Computed values

Q: What does DFT-r2SCAN give for Pd₂La₂GeP [P-6m2, no. 187]?
A: The CIELAB lightness L* is 69, the color coordinate a* is 6, the CIE b* is 2 and the chroma C* is 6.

Q: What does DFT-r2SCAN give for PtTi₃N [Pm-3m, no. 221]?
A: The CIELAB lightness L* is 78, the color coordinate a* is -1, the CIE b* is 9 and the chroma C* is 9.

Task: estimate the DFT-r2SCAN result for La2Ga3Al [Fmmm].
Answer: CIELAB lightness L* 73, color coordinate a* 1, CIE b* -4 and chroma C* 4

Task: estimate the DFT-r2SCAN result for NbZrSc₂O [P4/mmm, no. 123].
Answer: CIELAB lightness L* 80, color coordinate a* 1, CIE b* 5 and chroma C* 5

Task: estimate the DFT-r2SCAN result for YZrRh2 [P4/mmm].
Answer: CIELAB lightness L* 71, color coordinate a* 4, CIE b* 6 and chroma C* 7

Q: What does r2SCAN+rVV10 give for HgCs₂Br [Cmcm, no. 63]?
A: The CIELAB lightness L* is 37, the color coordinate a* is 12, the CIE b* is 11 and the chroma C* is 17.

Q: What does DFT-r2SCAN give for SnPtSc [P-62c, no. 190]?
A: The CIELAB lightness L* is 77, the color coordinate a* is -1, the CIE b* is 0.00 and the chroma C* is 1.

Task: estimate the DFT-r2SCAN result for Sc2NiGe2 [P4/mbm].
Answer: CIELAB lightness L* 75, color coordinate a* -1, CIE b* 1 and chroma C* 1

Task: estimate the DFT-r2SCAN result for Ag₃Mg₂Y₃ [Immm, no. 71].
Answer: CIELAB lightness L* 82, color coordinate a* -1, CIE b* 10 and chroma C* 10

Task: estimate the DFT-r2SCAN result for Ir₇Co [Fm-3m, no. 225].
Answer: CIELAB lightness L* 88, color coordinate a* 1, CIE b* 0.00 and chroma C* 1

Task: estimate the DFT-r2SCAN result for Zn₂FeMn [Cmmm, no. 65].
Answer: CIELAB lightness L* 78, color coordinate a* 1, CIE b* 6 and chroma C* 6

Task: estimate the DFT-r2SCAN result for Y3Mg2Rh3Zn [Amm2].
Answer: CIELAB lightness L* 79, color coordinate a* -1, CIE b* -2 and chroma C* 2

Q: What does DFT-r2SCAN give for Ta₂HfB₄ [Immm, no. 71]?
A: The CIELAB lightness L* is 77, the color coordinate a* is -1, the CIE b* is 5 and the chroma C* is 5.

Q: What does DFT-r2SCAN give for Al₃RhScY₂Ge₂ [Amm2, no. 38]?
A: The CIELAB lightness L* is 75, the color coordinate a* is 1, the CIE b* is -2 and the chroma C* is 2.

Task: estimate the r2SCAN+rVV10 result for IrBaSb₂ [R-3m, no. 166].
Answer: CIELAB lightness L* 68, color coordinate a* -4, CIE b* 1 and chroma C* 4

Q: What does DFT-r2SCAN give for FeNiP [I-4m2]?
A: The CIELAB lightness L* is 79, the color coordinate a* is -2, the CIE b* is 5 and the chroma C* is 5.

Task: estimate the DFT-r2SCAN result for Pt₃Ca₅ [I4/mcm, no. 140].
Answer: CIELAB lightness L* 76, color coordinate a* 3, CIE b* 8 and chroma C* 8

Task: estimate the DFT-r2SCAN result for Rh₂AcSi [Cmcm, no. 63].
Answer: CIELAB lightness L* 76, color coordinate a* 1, CIE b* 0.00 and chroma C* 1

Q: What does DFT-r2SCAN give for Sn₄Ir₄Ba₃ [I-43m, no. 217]?
A: The CIELAB lightness L* is 72, the color coordinate a* is 4, the CIE b* is 0.00 and the chroma C* is 4.

Q: What does DFT-r2SCAN give for Pd₄CuSe₈ [F-43m, no. 216]?
A: The CIELAB lightness L* is 79, the color coordinate a* is -3, the CIE b* is 1 and the chroma C* is 3.

Q: What does DFT-r2SCAN give for PtCo₂Mo [I-4m2, no. 119]?
A: The CIELAB lightness L* is 83, the color coordinate a* is -2, the CIE b* is -3 and the chroma C* is 3.

Q: What does DFT-r2SCAN give for AuPt₂Sc₄ [R-3m, no. 166]?
A: The CIELAB lightness L* is 73, the color coordinate a* is 3, the CIE b* is 24 and the chroma C* is 24.

Task: estimate the DFT-r2SCAN result for Ni₄Zr₂ScGe₂Si₂ [Immm, no. 71].
Answer: CIELAB lightness L* 75, color coordinate a* 0.00, CIE b* -1 and chroma C* 1

Task: estimate the r2SCAN+rVV10 result for Y₃LaSr₃Te₈ [R-3m, no. 166].
Answer: CIELAB lightness L* 54, color coordinate a* -3, CIE b* -11 and chroma C* 12

Task: estimate the DFT-r2SCAN result for Au₂RhMg₆ [P-3m1, no. 164].
Answer: CIELAB lightness L* 86, color coordinate a* 0.00, CIE b* -1 and chroma C* 1

Task: estimate the DFT-r2SCAN result for Pt₃La₂ [Fdd2, no. 43].
Answer: CIELAB lightness L* 77, color coordinate a* 0.00, CIE b* -1 and chroma C* 1

Q: What does DFT-r2SCAN give for Cu₄Sr₂AsP₃ [P-4m2, no. 115]?
A: The CIELAB lightness L* is 60, the color coordinate a* is 13, the CIE b* is -10 and the chroma C* is 16.

Task: estimate the DFT-r2SCAN result for PdRh₄Mg₅ [P4/mmm, no. 123].
Answer: CIELAB lightness L* 81, color coordinate a* 1, CIE b* 5 and chroma C* 5

Q: What does DFT-r2SCAN give for HfRu5Ga4 [P4/mmm]?
A: The CIELAB lightness L* is 71, the color coordinate a* is -4, the CIE b* is -2 and the chroma C* is 4.

Q: What does DFT-r2SCAN give for Ga₃AuLa [Cmcm, no. 63]?
A: The CIELAB lightness L* is 80, the color coordinate a* is 1, the CIE b* is 2 and the chroma C* is 3.

Q: What does DFT-r2SCAN give for Ni₂CaGe [Pmmn, no. 59]?
A: The CIELAB lightness L* is 77, the color coordinate a* is 4, the CIE b* is 3 and the chroma C* is 5.

Q: What does DFT-r2SCAN give for Zn₂AuPd₈ [C2/m, no. 12]?
A: The CIELAB lightness L* is 83, the color coordinate a* is 1, the CIE b* is 5 and the chroma C* is 5.